Relaxed structures from a DFT study of Zn at the Σ7 (0001) twist grain boundary in hcp Ru

They can include metastable forms and reference structures, such as a clean host or a free molecule. Learned potentials proposed many of the starting structures, and made any amorphous part.

A bicrystal and its third vector (Ru251Zn), relaxed in r2SCAN:
252
Lattice="12.3917 0 0.0021 -6.1959 10.7316 0.009 0.0043 0.0241 25.8308" pbc="T T T"
Ru 8.265 0.008 1.086
Ru 5.594 0.537 1.143
Ru 2.948 1.017 1.146
Ru 2.068 3.589 1.088
Ru -0.602 4.116 1.147
Ru -4.127 7.162 1.093
Ru 0.371 1.559 1.179
Ru 10.05 2.056 1.156
Ru 7.356 2.498 1.178
Ru 4.675 3.133 1.185
Ru 9.142 4.592 1.16
Ru 6.564 5.136 1.186
Ru 3.852 5.631 1.153
Ru 1.157 6.076 1.186
Ru -1.521 6.71 1.184
Ru 5.593 7.691 1.151
Ru 2.947 8.171 1.157
Ru 0.368 8.714 1.188
Ru -2.341 9.209 1.153
Ru -5.037 9.65 1.183
Ru 4.673 10.286 1.185
Ru 1.489 0.505 3.239
Ru 11.224 1.051 3.249
Ru 8.568 1.537 3.246
Ru 5.882 2.054 3.245
Ru 3.236 2.561 3.248
Ru 2.369 5.114 3.25
Ru -2.958 6.141 3.249
Ru 4.131 0.012 3.29
Ru 0.594 3.087 3.263
Ru -2.061 3.587 3.294
Ru 7.684 4.081 3.255
Ru 5.027 4.629 3.253
Ru -0.314 5.632 3.251
Ru 6.789 6.665 3.253
Ru 4.132 7.164 3.298
Ru 1.488 7.659 3.255
Ru -1.168 8.206 3.255
Ru -3.826 8.691 3.252
Ru 5.881 9.208 3.252
Ru 3.237 9.717 3.253
Ru 0.593 10.244 3.255
Ru 8.264 0.011 5.352
Ru 5.607 0.518 5.369
Ru 2.956 1.034 5.379
Ru 0.307 1.545 5.382
Ru 10.032 2.059 5.389
Ru 7.376 2.56 5.38
Ru 4.719 3.082 5.387
Ru 2.068 3.59 5.36
Ru -0.588 4.098 5.375
Ru 9.153 4.611 5.376
Ru 6.5 5.121 5.387
Ru 3.834 5.636 5.375
Ru 1.178 6.136 5.398
Ru -1.475 6.662 5.385
Ru -4.129 7.165 5.357
Ru 5.606 7.672 5.374
Ru 2.957 8.188 5.378
Ru 0.305 8.7 5.391
Ru -2.361 9.213 5.376
Ru -5.016 9.714 5.384
Ru 4.718 10.237 5.388
Ru 1.479 0.515 7.513
Ru 11.216 1.038 7.518
Ru 8.564 1.544 7.536
Ru 5.895 2.055 7.518
Ru 3.246 2.567 7.532
Ru 0.591 3.079 7.546
Ru -2.066 3.592 7.549
Ru 7.676 4.093 7.527
Ru 5.02 4.616 7.528
Ru 2.367 5.118 7.536
Ru -0.3 5.635 7.528
Ru -2.953 6.145 7.537
Ru 6.79 6.658 7.537
Ru 1.48 7.667 7.534
Ru -1.174 8.195 7.527
Ru -3.829 8.698 7.537
Ru 5.895 9.208 7.528
Ru 3.244 9.721 7.541
Ru 0.594 10.236 7.54
Ru 4.131 0.013 7.553
Ru 4.13 7.167 7.556
Ru 8.264 0.013 9.609
Ru 0.319 1.549 9.632
Ru 2.059 3.582 9.61
Ru -0.587 4.087 9.639
Ru -4.131 7.17 9.613
Ru 5.607 0.509 9.654
Ru 2.954 1.041 9.666
Ru 10.033 2.065 9.67
Ru 7.368 2.548 9.656
Ru 4.713 3.094 9.661
Ru 9.157 4.617 9.658
Ru 6.516 5.12 9.659
Ru 3.831 5.639 9.658
Ru 1.171 6.118 9.671
Ru -1.487 6.676 9.655
Ru 5.605 7.664 9.659
Ru 2.963 8.195 9.67
Ru 0.321 8.699 9.662
Ru -2.363 9.217 9.665
Ru -5.023 9.703 9.654
Ru 4.718 10.251 9.657
Ru 1.538 0.432 11.743
Ru 11.233 1.09 11.743
Ru 5.819 2.034 11.721
Ru 7.744 4.046 11.732
Ru 5.041 4.681 11.725
Ru -0.382 5.64 11.741
Ru 1.519 7.619 11.735
Ru -1.144 8.23 11.726
Ru 5.84 9.196 11.725
Ru 4.133 0.021 11.819
Ru 8.539 1.541 11.758
Ru 3.284 2.576 11.775
Zn 0.648 3.071 11.824
Ru 10.296 3.608 11.818
Ru 2.378 5.141 11.769
Ru -2.953 6.158 11.751
Ru 6.804 6.637 11.76
Ru 4.114 7.142 11.82
Ru -3.862 8.708 11.76
Ru 3.274 9.77 11.756
Ru 0.608 10.217 11.765
Ru 8.264 0.03 14.001
Ru -4.132 7.192 14.007
Ru 10.875 0.503 14.104
Ru 1.158 1.123 14.09
Ru 3.864 1.565 14.069
Ru 6.566 2.067 14.092
Ru 9.146 2.61 14.061
Ru -0.616 3.093 14.083
Ru 2.091 3.639 14.051
Ru 4.682 4.073 14.1
Ru 7.359 4.71 14.097
Ru -2.335 5.143 14.064
Ru 0.378 5.644 14.092
Ru 2.947 6.184 14.075
Ru 5.603 6.669 14.067
Ru -1.517 7.656 14.106
Ru 1.16 8.285 14.101
Ru 3.858 8.723 14.068
Ru 6.562 9.224 14.101
Ru -3.244 9.763 14.065
Ru -0.592 10.242 14.076
Ru 4.137 0.034 16.208
Ru 6.794 0.538 16.159
Ru 9.434 1.061 16.166
Ru -0.307 1.567 16.172
Ru 2.374 2.081 16.171
Ru 5.033 2.574 16.163
Ru 7.688 3.122 16.168
Ru -2.053 3.611 16.203
Ru 0.599 4.115 16.165
Ru 3.243 4.638 16.169
Ru 5.888 5.15 16.168
Ru 8.57 5.664 16.164
Ru -1.164 6.154 16.171
Ru 1.49 6.699 16.172
Ru 4.138 7.191 16.213
Ru 6.794 7.69 16.167
Ru -2.957 8.217 16.168
Ru -0.31 8.724 16.171
Ru 2.377 9.241 16.168
Ru 5.028 9.726 16.172
Ru -4.705 10.28 16.163
Ru 8.266 0.035 18.268
Ru 10.919 0.541 18.295
Ru 1.181 1.065 18.304
Ru 3.837 1.568 18.283
Ru 6.504 2.08 18.298
Ru 9.155 2.593 18.293
Ru -0.586 3.106 18.293
Ru 2.07 3.613 18.278
Ru 4.724 4.119 18.307
Ru 7.379 4.641 18.304
Ru -2.357 5.142 18.285
Ru 0.308 5.656 18.297
Ru 2.96 6.168 18.29
Ru 5.61 6.683 18.292
Ru -4.125 7.19 18.274
Ru -1.474 7.695 18.303
Ru 1.182 8.22 18.306
Ru 3.837 8.719 18.294
Ru 6.505 9.234 18.303
Ru -3.237 9.745 18.292
Ru -0.585 10.261 18.293
Ru 6.793 0.543 20.448
Ru 9.443 1.059 20.447
Ru -0.297 1.569 20.444
Ru 5.026 2.585 20.436
Ru 7.682 3.109 20.444
Ru 5.899 5.146 20.443
Ru -1.171 6.161 20.444
Ru 1.484 6.686 20.445
Ru -0.297 8.724 20.443
Ru 5.025 9.739 20.443
Ru -4.711 10.263 20.443
Ru 4.136 0.037 20.463
Ru 2.368 2.083 20.457
Ru -2.059 3.615 20.47
Ru 0.596 4.122 20.454
Ru 3.247 4.637 20.456
Ru 8.567 5.66 20.455
Ru 4.136 7.191 20.472
Ru 6.793 7.697 20.455
Ru -2.949 8.214 20.453
Ru 2.368 9.238 20.457
Ru 8.268 0.037 22.526
Ru 2.071 3.615 22.536
Ru -4.124 7.192 22.532
Ru 10.912 0.53 22.568
Ru 1.175 1.076 22.578
Ru 3.833 1.563 22.568
Ru 6.517 2.08 22.571
Ru 9.163 2.587 22.58
Ru -0.587 3.114 22.581
Ru 4.717 4.107 22.577
Ru 7.373 4.654 22.579
Ru -2.363 5.14 22.579
Ru 0.322 5.658 22.579
Ru 2.967 6.166 22.577
Ru 5.61 6.689 22.579
Ru -1.48 7.685 22.577
Ru 1.176 8.231 22.579
Ru 3.833 8.717 22.58
Ru 6.517 9.234 22.579
Ru -3.228 9.742 22.577
Ru -0.586 10.268 22.58
Ru -0.36 1.583 24.648
Ru 5.044 2.52 24.639
Ru 7.726 3.157 24.648
Ru 5.836 5.161 24.648
Ru -1.151 6.098 24.648
Ru 1.531 6.735 24.645
Ru -0.359 8.738 24.647
Ru 5.047 9.676 24.647
Ru -4.665 10.311 24.643
Ru 4.139 0.038 24.729
Ru 6.804 0.562 24.669
Ru 9.456 1.043 24.671
Ru 2.346 2.086 24.676
Ru -2.057 3.618 24.734
Ru 0.608 4.143 24.676
Ru 3.261 4.621 24.676
Ru 8.545 5.664 24.678
Ru 4.14 7.194 24.738
Ru 6.803 7.716 24.678
Ru -2.936 8.198 24.677
Ru 2.346 9.242 24.68
